Calculated properties

When Sc2MgPd4Al in R-3m is calculated with r²SCAN, the mean Bader charge (Sc) is 1.64 e, the mean Bader charge (Mg) is 1.56 e, the mean Bader charge (Pd) is -1.53 e and the mean Bader charge (Al) is 1.29 e.
When CsSr₂IO₆ in R3 is calculated with r²SCAN, the energy of formation is -1.8 eV/atom.
We ran r²SCAN on NiPt3Cu2 in P4/mmm and found that its energy of formation is -0.2 eV/atom.
We ran r²SCAN on Mg₂Pd₂Al in Immm and found that its permittivity at 633 nm (ε1) is -7.7 and its permittivity at 633 nm (ε2) is 6.7.
When GdBi₂O₄F in P4/mmm is calculated with r²SCAN, the largest spin moment within a sphere is 6.88 μB.
We ran r²SCAN on TiRhPtZn in F-43m (remark: elastically unstable) and found that its elastic constant (C11) is 87.7 GPa, its elastic constant (C12) is 269 GPa and its elastic constant (C44) is 95.4 GPa.
When ordered Ta₀.₂₅Nb₀.₇₅Se₂ in R-3m is calculated with r²SCAN+rVV10, the calculated band gap with spin-orbit coupling is 0.00 eV.
When CoPtGe in P2₁/m is calculated with r²SCAN, the resistivity times mean free path along worst axis is 18.0 ×10⁻¹⁶ Ω m² and the spin polarisation of current is 63 %.